MoOs3 (P63/mmc, hexagonal) was studied in DFT-r2SCAN, where its ε_1 at 633 nm equals 7.5 and its optical dielectric constant (imaginary part, 633 nm) equals 21.